Computed values

At the GGA-PBE level, MgZnF4 [I41/amd] (at 2.5 GPa) shows a conduction-band effective mass of 0.47 m_0.